Simulation summary

formula, system, theory, remark, "lg θ_eq for molecular adsorption at 250 °C, with no reactions considered"
a-WO3 with 4.1 OH/nm² (W native oxide model), "bis(ethylcyclopentadienyl)ruthenium adsorbed on a full inhibitor layer of trimethoxy(propyl)silane (bound by Si(nPr)(OMe)3 + H* → SiC5H13O2* + CH4O; 2.0 per nm²), 1.46 nm² supercell, gas pressure 10 Pa", transition-state theory on rev-vdW-DF2//r2SCAN+rVV10, not checked against measurements; one patch of a glass that a learned potential made; with estimated vibrations, -7.9
clean (100)-oriented TiN surface, "(1-ethyl-1,4-cyclohexadiene)(ethylbenzene)ruthenium adsorbed on a full inhibitor layer of ethanol (bound by EtOH → C2H5O* + ½ H2; 6.7 per nm²), 1.78 nm² supercell, gas pressure 10 Pa", transition-state theory on rev-vdW-DF2//r2SCAN+rVV10, not checked against measurements; its electronic state is in doubt; with estimated vibrations, -10.9
amorphous HfO2 surface bearing 6.7 OH groups per nm², "HfCl4 adsorbed on a full inhibitor layer of trimethoxy(phenyl)silane (bound by SiPh(OMe)3 + H* → SiC8H11O2* + CH4O; 2.5 per nm²), less one molecule per cell,, 1.19 nm² supercell, gas pressure 10 Pa", transition-state theory on rev-vdW-DF2//r2SCAN+rVV10, not checked against measurements; one patch of a glass that a learned potential made; the reference layer relaxed to a lower form; with estimated vibrations, 0.0
pristine Pt(111), "Mo(CO)6 adsorbed, 1.07 nm² supercell, gas pressure 10 Pa", transition-state theory on r2SCAN+rVV10, "a lower, reacted state exists; its electronic state is in doubt", 0.0
β-Si3N4(0001) with surface group densities of 6.0 nm⁻² (OH) and 6.0 nm⁻² (NH), "butanethiol adsorbed, 1.50 nm² supercell, gas pressure 10 Pa", transition-state theory on r2SCAN+rVV10, not checked against measurements; the slab has a lower form, -7.8
pristine Ru(0001), "HfCl4 adsorbed on a full inhibitor layer of 1,3-dimethylimidazol-2-ylidene (bound by IMe → C5H7N2* + ½ H2; 3.8 per nm²), 1.57 nm² supercell, gas pressure 10 Pa", transition-state theory on rev-vdW-DF2//r2SCAN+rVV10, not checked against measurements; with estimated vibrations, -9.0
amorphous Ta2O5 surface bearing 4.7 OH groups per nm², "bis(ethylcyclopentadienyl)ruthenium adsorbed on a full inhibitor layer of aniline (bound by aniline + OH* → C6H6N* + H2O; 3.9 per nm²), 1.27 nm² supercell, gas pressure 10 Pa", transition-state theory on HSE06-D3(BJ)//r2SCAN+rVV10, not checked against measurements; one patch of a glass that a learned potential made; the slab has a lower form; with estimated vibrations, -7.5
bare W(110), "tricarbonyl(cycloheptatriene)molybdenum adsorbed on a full inhibitor layer of 3-hexyne (bound by hexyne → C6H9* + ½ H2; 3.4 per nm²), less one molecule per cell,, 1.48 nm² cell, gas at 10 Pa", transition-state theory on optB88-vdW//r2SCAN+rVV10, not checked against measurements; it binds more strongly between the inhibitors; with estimated vibrations, -7.6
"Ge(100)-p(2×2) (bare surface, buckled dimers)", "BCl3 adsorbed, 1.28 nm² supercell, gas pressure 10 Pa", transition-state theory on rev-vdW-DF2//r2SCAN+rVV10, this method missed its lab check on desorption; the adsorbed molecule has a nearly broken bond, -4.8
(110)-oriented silicon terminated with one hydrogen per topmost surface atom, "SiH4 adsorbed, 1.25 nm² supercell, gas pressure 10 Pa", transition-state theory on optB88-vdW//r2SCAN+rVV10, not checked against measurements, -7.9
amorphous TiO2 surface bearing 4.1 OH groups per nm², "dichlorobis(cyclopentadienyl)hafnium adsorbed, 1.46 nm² supercell, gas pressure 10 Pa", transition-state theory on HSE06-D3(BJ)//r2SCAN+rVV10, not checked against measurements; one patch of a glass that a learned potential made, -0.4
clean (110)-oriented RuO2 surface, "H2 adsorbed, 1.18 nm² supercell, gas pressure 10 Pa", transition-state theory on optB88-vdW//r2SCAN+rVV10, not checked against measurements; its electronic state is in doubt; r2SCAN+rVV10's magnetism here may be an artefact, -6.3